Simulation summary

Crystal  Symmetry  System  Functional  Remark  Result
LaTa2Si2C  P4/mmm  -  DFT (PBEsol)  -  volume 17.2 Å³/atom
Pt9ZnIn2  P4/mmm  Au substituting for Pt (site 1 of 4), 1 in 18  HSE06 hybrid DFT  -  near-Fermi-level density of states (DOS, window half-width ≈ 0.4 eV) 0.553 states/eV per atom
yttrium scandium gallium nitride (YSc6GaN8)  Pmm2, orthorhombic  neutral Sc vacancy defect (site 2 of 6), calculated in a cell of 32 atoms  r2SCAN meta-GGA  -  mean radial displacement of the defect's first coordination shell (positive outward) 0.140 Å; displacement d_max of the most displaced host atom 0.202 Å
sodium thallium bismuth iodide (Na2TlBiI6)  R3, rhombohedral  neutral I vacancy defect (site 1 of 2), calculated in a cell of 30 atoms  DFT-LDA  -  calculated gap between the highest occupied and lowest unoccupied levels 0.310 eV
strontium bismuth oxide (SrBi2O4)  C2/m, monoclinic  Zr dopant on a Bi site (site 2 of 2), site fraction 1/8  r2SCAN meta-GGA  doubtful: differences from other cells or methods may come from unequal k-meshes, smearings or other settings  highest spin moment of any atom 0.127 μB
intermetallic FeCo2PdNi4  P-4m2, tetragonal  neutral Ni-on-Fe antisite defect, calculated in a cell of 32 atoms  DFT (PBEsol)  -  near-Fermi-level density of states (DOS, window half-width ≈ 0.4 eV) 1.187 states/eV per atom; spin polarization ratio near the Fermi energy -60.24 %; total spin moment per cell 33.65 μB; highest spin moment of any atom 2.669 μB
MgY4In3  I4/mmm  (100) surface, 13.1 Å film  r2SCAN meta-GGA  -  E_vac − EF 3.76 eV
Fe2Pt5Pd5  C2/m  -  DFT (PBEsol)  -  a 11.55 Å; cell parameter along the b axis 3.839 Å; unit-cell edge length c 8.655 Å
bismuth sulfide (Bi3S4)  R-3m, rhombohedral  sheet, 1-layer-thick film  HSEsol  doubtful  E_vac − EF 4.88 eV
intermetallic ScW2Al4  I4/mmm, tetragonal  In dopant on an Al site, site fraction 1/16  r2SCAN meta-GGA  -  substitutional energy 1.09 eV
(10-10)-oriented intermetallic MnAl5 surface  P-62m, hexagonal  8.1 Å slab  DFT (PBEsol)  -  surface energy γ 1.45 J m-2
intermetallic Zr5RhZn4  P4/mmm, tetragonal  -  HISS  -  near-Fermi-level density of states (DOS, window half-width ≈ 0.2 eV) 0.361 states/eV per atom
intermetallic CaY3  P63/mmc, hexagonal  Hf dopant on a Ca site, site fraction 1/6  r²SCAN+SOC  doubtful: it includes the strain energy of another functional's geometry  substitutional energy -0.17 eV
Ga8P3As4Sb  Pm, monoclinic  Sn dopant on an As site (site 2 of 4), site fraction 1/8  HSE06 hybrid DFT  -  calculated maximum gap around the Fermi energy 0.587 eV; calculated gap between the highest occupied and lowest unoccupied levels 0.000 eV
gold indium antimonide (Au7In6Sb2)  P-3m1, trigonal  (0001) surface plane, 18.7 Å slab  r2SCAN meta-GGA  -  mean nearest-neighbour distance 2.808 Å; slab thickness d between the centres of the outermost atoms 16.97 Å; shortest interatomic contact 2.761 Å
TaW2Mo  P4mm  (110) surface, 6.7 Å film  r²SCAN+D3(BJ)-ATM  -  surface energy γ 3.63 J m-2
L12 Rh3Ti  -  Mg dopant on a Rh site, site fraction 1/24  r²SCAN+SOC  doubtful: it includes the strain energy of another functional's geometry  substitutional energy 0.50 eV
Bi2Sb3GaTe9  Cm, monoclinic  -  SevenNet-l3i5 (machine-learned potential)  doubtful: it includes the strain energy of another functional's geometry  ΔHf -0.17 eV atom⁻¹
ilmenite-type SnCaO3  -  Bi dopant on a Sn site, site fraction 1/8  AM05  -  total spin moment per cell 1 μB; highest spin moment of any atom 0.150 μB
Sr3PdP4  Immm  Ca substituting for Sr (8-fold site), 1 in 12  BEEF-vdW  doubtful: it includes the strain energy of another functional's geometry  substitutional energy 0.20 eV
magnesium bismuth nitride (Mg6Bi2N)  Fm-3m, cubic  (111) surface plane, 10.4 Å slab  HSE06 hybrid DFT  -  E_vac − E_CBM 3.30 eV
Sc3RuAg2  -  (110) film, about 9 Å thick (on the ordered crystal's own axes), with Mg for the outermost Ag  r2SCAN meta-GGA  -  near-Fermi-level density of states (DOS, window half-width ≈ 0.2 eV) 0.925 states/eV per atom
(10-10)-oriented intermetallic ScAuSn surface  P63mc, hexagonal  7.8 Å slab  HSE06 hybrid DFT  -  near-Fermi-level density of states (DOS, window half-width ≈ 0.2 eV) 0.423 states/eV per atom
palladium selenide (Pd3Se2)  R3, rhombohedral  Br dopant on a Se site, site fraction 1/14  DFT (PBEsol)  -  near-Fermi-level density of states (DOS, window half-width ≈ 0.4 eV) 0.387 states/eV per atom